Computed values

When gold-197 Mössbauer spectra of SrLaAuTe2S (#63) is calculated with r²SCAN+rVV10, the quadrupole splitting (Au) is -0.84 mm/s, the field gradient Vzz (Au) is -7.80 ×10²¹ V/m² and the field gradient's asymmetry (Au) is 0.34.
We ran DFT (r2SCAN) on gold-197 Mössbauer spectra of Ba6Au2N (#14) and found that its quadrupole splitting (Au) is 1.67 mm/s, its field gradient Vzz (Au) is 14.8 ×10²¹ V/m² and its field gradient's asymmetry (Au) is 0.62.
We ran r²SCAN+rVV10 on the 193Ir Mössbauer spectrum of Sr2IrP (Amm2) and found that its quadrupole splitting (Ir) is -8.14 mm/s, its field gradient Vzz (Ir) is -52.8 ×10²¹ V/m² and its field gradient's asymmetry (Ir) is 0.06.
When the 193Ir Mössbauer spectrum of AgBi2IrO6 (R3) is calculated with DFT (r2SCAN), the quadrupole splitting (Ir) is 0.82 mm/s, the field gradient Vzz (Ir) is 5.32 ×10²¹ V/m² and the field gradient's asymmetry (Ir) is 0.00.
When iridium-193 Mössbauer spectra of Mg2IrGe2 (#12) is calculated with DFT (r2SCAN), the quadrupole splitting (Ir) is -2.45 mm/s, the field gradient Vzz (Ir) is -15.3 ×10²¹ V/m² and the field gradient's asymmetry (Ir) is 0.50.
We ran DFT (r2SCAN) on the 193Ir Mössbauer spectrum of VCo2Ir (P4/mmm) and found that its quadrupole splitting (Ir) is -1.29 mm/s, its field gradient Vzz (Ir) is -8.36 ×10²¹ V/m² and its field gradient's asymmetry (Ir) is 0.00.
When gold-197 Mössbauer spectra of MgPd2Au (#123) is calculated with DFT (r2SCAN), the quadrupole splitting (Au) is -1.09 mm/s, the field gradient Vzz (Au) is -10.2 ×10²¹ V/m² and the field gradient's asymmetry (Au) is 0.00.
When gold-197 Mössbauer spectra of YRhPdAu (#47) is calculated with DFT (r2SCAN), the quadrupole splitting (Au) is -1.65 mm/s, the field gradient Vzz (Au) is -15.1 ×10²¹ V/m² and the field gradient's asymmetry (Au) is 0.46.
When the 197Au Mössbauer spectrum of Sc2CrAuC (P4/mmm) is calculated with DFT (r2SCAN), the quadrupole splitting (Au) is 1.79 mm/s, the field gradient Vzz (Au) is 16.9 ×10²¹ V/m² and the field gradient's asymmetry (Au) is 0.00.
We ran DFT (r2SCAN) on the 193Ir Mössbauer spectrum of Zr3Ir (I-42m) and found that its quadrupole splitting (Ir) is 3.97 mm/s, its field gradient Vzz (Ir) is 23.4 ×10²¹ V/m² and its field gradient's asymmetry (Ir) is 0.79.
When iridium-193 Mössbauer spectra of Ti3Ir4In (#123) is calculated with DFT (r2SCAN), the quadrupole splitting (Ir) is 1.52 mm/s, the field gradient Vzz (Ir) is 8.67 ×10²¹ V/m² and the field gradient's asymmetry (Ir) is 0.93.
We ran DFT (r2SCAN) on gold-197 Mössbauer spectra of AuAlCr4S8 (#216) and found that its quadrupole splitting (Au) is 0.08 mm/s, its field gradient Vzz (Au) is 0.71 ×10²¹ V/m² and its field gradient's asymmetry (Au) is 0.00.
We ran DFT (r2SCAN) on gold-197 Mössbauer spectra of Sc4AuPSe2 (#10) and found that its quadrupole splitting (Au) is -1.76 mm/s, its field gradient Vzz (Au) is -14.5 ×10²¹ V/m² and its field gradient's asymmetry (Au) is 0.96.
We ran DFT (r2SCAN) on the 197Au Mössbauer spectrum of Sr2CuAu2 (Immm) and found that its quadrupole splitting (Au) is 2.78 mm/s, its field gradient Vzz (Au) is 26.1 ×10²¹ V/m² and its field gradient's asymmetry (Au) is 0.15.
We ran DFT (r2SCAN) on the 193Ir Mössbauer spectrum of Hf3Ir3GaGe2 (P-62m) and found that its quadrupole splitting (Ir) is 1.02 mm/s, its field gradient Vzz (Ir) is 6.53 ×10²¹ V/m² and its field gradient's asymmetry (Ir) is 0.26.
We ran DFT (r2SCAN) on iridium-193 Mössbauer spectra of Sc3Rh2IrSn3 (#189) and found that its quadrupole splitting (Ir) is 3.84 mm/s, its field gradient Vzz (Ir) is 24.9 ×10²¹ V/m² and its field gradient's asymmetry (Ir) is 0.00.
We ran DFT (r2SCAN) on gold-197 Mössbauer spectra of AuGe13Si17P (#6) and found that its quadrupole splitting (Au) is -2.77 mm/s, its field gradient Vzz (Au) is -25.9 ×10²¹ V/m² and its field gradient's asymmetry (Au) is 0.21.
When gold-197 Mössbauer spectra of CaNiAu (#74) is calculated with DFT (r2SCAN), the quadrupole splitting (Au) is -3.16 mm/s, the field gradient Vzz (Au) is -29.7 ×10²¹ V/m² and the field gradient's asymmetry (Au) is 0.00.
We ran DFT (r2SCAN) on the 193Ir Mössbauer spectrum of Zn2NiIrO6 (P21/c) and found that its quadrupole splitting (Ir) is 2.25 mm/s, its field gradient Vzz (Ir) is 14.3 ×10²¹ V/m² and its field gradient's asymmetry (Ir) is 0.35.
We ran DFT (r2SCAN) on iridium-193 Mössbauer spectra of Li2AgIrF8 (#65) and found that its quadrupole splitting (Ir) is -6.12 mm/s, its field gradient Vzz (Ir) is -36.1 ×10²¹ V/m² and its field gradient's asymmetry (Ir) is 0.80.
We ran r²SCAN+rVV10 on the 197Au Mössbauer spectrum of AuGaBr5 (C2/c) and found that its quadrupole splitting (Au) is 1.51 mm/s, its field gradient Vzz (Au) is 12.4 ×10²¹ V/m² and its field gradient's asymmetry (Au) is 0.97.
When iridium-193 Mössbauer spectra of Mg2Ir2B (#71) is calculated with DFT (r2SCAN), the quadrupole splitting (Ir) is -5.07 mm/s, the field gradient Vzz (Ir) is -31.2 ×10²¹ V/m² and the field gradient's asymmetry (Ir) is 0.58.
We ran DFT (r2SCAN) on iridium-193 Mössbauer spectra of LaTiNbIr2 (#119) and found that its quadrupole splitting (Ir) is -3.90 mm/s, its field gradient Vzz (Ir) is -25.2 ×10²¹ V/m² and its field gradient's asymmetry (Ir) is 0.15.
When iridium-193 Mössbauer spectra of LaSc2Ir2 (#139) is calculated with DFT (r2SCAN), the quadrupole splitting (Ir) is -4.11 mm/s, the field gradient Vzz (Ir) is -26.6 ×10²¹ V/m² and the field gradient's asymmetry (Ir) is 0.00.
We ran DFT (r2SCAN) on the 197Au Mössbauer spectrum of Mn2Pd2PtAu2 (C2/m) and found that its quadrupole splitting (Au) is 0.50 mm/s, its field gradient Vzz (Au) is 4.32 ×10²¹ V/m² and its field gradient's asymmetry (Au) is 0.73.
When gold-197 Mössbauer spectra of La2AuAl (#11) is calculated with DFT (r2SCAN), the quadrupole splitting (Au) is 3.71 mm/s, the field gradient Vzz (Au) is 31.9 ×10²¹ V/m² and the field gradient's asymmetry (Au) is 0.77.
We ran DFT (r2SCAN) on gold-197 Mössbauer spectra of Pt2CuAu (#166) and found that its quadrupole splitting (Au) is 0.18 mm/s, its field gradient Vzz (Au) is 1.71 ×10²¹ V/m² and its field gradient's asymmetry (Au) is 0.00.
When iridium-193 Mössbauer spectra of Ca2BiIrO6 (#14) is calculated with DFT (r2SCAN), the quadrupole splitting (Ir) is 2.80 mm/s, the field gradient Vzz (Ir) is 15.7 ×10²¹ V/m² and the field gradient's asymmetry (Ir) is 1.
When gold-197 Mössbauer spectra of Ni8Au (#139) is calculated with DFT (r2SCAN), the quadrupole splitting (Au) is 0.39 mm/s, the field gradient Vzz (Au) is 3.68 ×10²¹ V/m² and the field gradient's asymmetry (Au) is 0.00.
When gold-197 Mössbauer spectra of LaPdAuGe2 (#129) is calculated with DFT (r2SCAN), the quadrupole splitting (Au) is -1.19 mm/s, the field gradient Vzz (Au) is -11.2 ×10²¹ V/m² and the field gradient's asymmetry (Au) is 0.00.
We ran DFT (r2SCAN) on iridium-193 Mössbauer spectra of Co2RuIr2 (#164) and found that its quadrupole splitting (Ir) is 0.61 mm/s, its field gradient Vzz (Ir) is 3.97 ×10²¹ V/m² and its field gradient's asymmetry (Ir) is 0.00.
We ran DFT (r2SCAN) on the 193Ir Mössbauer spectrum of Sr4IrPd (C2/c) and found that its quadrupole splitting (Ir) is -3.06 mm/s, its field gradient Vzz (Ir) is -19.5 ×10²¹ V/m² and its field gradient's asymmetry (Ir) is 0.34.